4H-SiC(0001), with one H on each top Si atom, band of the skeletal bend at Mo bonded to Cl, two O and Si (mixed with the Mo-Cl stretch of Cl bonded to Mo; one mode per cell) at the reacting site after the step Si-H* + MoO2Cl2 → Si-MoO2Cl* + HCl, 1.0 nm² cell; rev-vdW-DF2 (remark: the product may have lower forms); harm. freq. 333 cm^-1
amorphous SiO₂ surface carrying 4.1 × 10¹⁴ OH/cm², band of the rock of CH3 bonded to Si (the highest in wavenumber of 3 such; 3 modes per cell) at the reacting site after the step O-H* + SiMe3Cl → O-SiMe3* + HCl, simulation cell of 1.5 nm²; rev-vdW-DF2 (remark: such values missed their lab check in r2SCAN+rVV10; one small patch, and a learned potential made the glass; the product may have lower forms); ω_harm (intensity-weighted mean) 833 cm^-1
m-HfO₂, defect pair of a Si atom occupying a Hf lattice site and an Y atom occupying a Hf lattice site (Si_Hf–Y_Hf), charge -1, C1 symmetry, local vibrational mode: the 3rd highest of 3, mainly a stretch of O-Si; r2SCAN meta-GGA (remark: its lab check passed, but had no case like this; the structure may be metastable in r2SCAN; may lie within the host's longitudinal optical band); harm. freq. 855 cm^-1; harmonic wavenumber for ²⁸Si → ³⁰Si isotopic substitution at the Si atom of the defect 850 cm^-1
InGaZnO4 [P2/m], Li on Zn's site next to N on O's site, Ga and Zn ordered in rows, charge +3, C1 symmetry, local vibrational mode: the 2nd highest of 3 found about its light atoms, an asymmetric O-N-O stretch; RPBE at r²SCAN's lattice (remark: its lab check passed, but had no case like this; further local modes may be missing); harm. freq. 840 cm^-1
Si(001)-(2×1) surface terminated with hydrogen except at the reaction site, band of the wag of BH2 bonded to Ge and Si (mixed with the Ge-B stretch of BH2 bonded to Ge and Si; bend of SiH bonded to B and two Si; the lower in wavenumber of 2 such; one mode per cell) at the reacting site after the step BH3(g) → BH2* + H* (at the two atoms of one dimer (bare Si and bare Ge)), simulation cell of 2.4 nm²; r²SCAN+rVV10 (remark: the product may have lower forms); harm. freq. 607 cm^-1
alpha-Al₂O₃, defect pair of a C atom occupying an O lattice site and the H interstitial (C_O–Hᵢ), charge -1, C1 symmetry, local vibrational mode: the highest of 4, mainly a stretch of C-H; HSE06 at r²SCAN's lattice; harm. freq. 3211 cm^-1
clean β-Si₃N₄(0001) slab, band of the C-H stretch of CH2 bonded to C and N (the 2nd highest in wavenumber of 3 such; 3 modes per cell) at the reacting site after the step Hf(NEtMe)4 → Hf(NEtMe)3* + NEtMe*, simulation cell of 1.5 nm²; r²SCAN+rVV10 (remark: such values missed their lab check in r2SCAN+rVV10; the product may have lower forms); ω_harm (intensity-weighted mean) 3013 cm^-1; Morse-corrected vibrational frequency 2880 cm^-1; vibrational wavenumber in the harmonic approximation with hydrogen exchanged for deuterium 2203 cm^-1
H-terminated Ge(111), band of the bend of GeH bonded to three Ge (2 modes per cell) at the reacting site before the step AsH3(g) + H* → AsH2* + H2(g) (at a surface Ge atom), simulation cell of 1.2 nm²; rev-vdW-DF2; ω_harm (intensity-weighted mean) 531 cm^-1
2H-WSe₂, defect pair of the H interstitial and the H interstitial (Hᵢ–Hᵢ), 2H polytype, at the measured lattice, charge 0, Ci but nearly C2h symmetry, local vibrational mode: the highest of 5, mainly a stretch of H-H; GGA-PBEsol; harm. freq. 3844 cm^-1
bixbyite In₂O₃ [Ia-3], C atom occupying an O lattice site (C_O), charge +2, C1 symmetry, local vibrational mode: the 3rd highest of 3; RPBE at r²SCAN's lattice (remark: its lab check passed, but had no case like this); harm. freq. 815 cm^-1
bare Cu(111), band of the bend of CH bonded to two C (mixed with the bend of CH bonded to two C and Cu; the 7th highest in wavenumber of 8 such; one mode per cell) at the reacting site after the step aniline → NHPh* + H* (aniline dissociates at a bond to H), 0.9 nm² cell; rev-vdW-DF2 (remark: such values missed their lab check in r2SCAN+rVV10; the product may have lower forms); harm. freq. 795 cm^-1
gaseous SnHF2, name: difluorohydridotin; ωB97X-D3(BJ); harmonic wavenumber of normal mode 1 of 6 in order of increasing frequency 177 cm^-1; harmonic wavenumber of normal mode 2 of 6 in order of increasing frequency 488 cm^-1; harmonic wavenumber of normal mode 3 of 6 in order of increasing frequency 509 cm^-1; harmonic wavenumber of normal mode 4 of 6 in order of increasing frequency 618 cm^-1; harmonic wavenumber of normal mode 5 of 6 in order of increasing frequency 623 cm^-1; harmonic wavenumber of normal mode 6 of 6 in order of increasing frequency 1773 cm^-1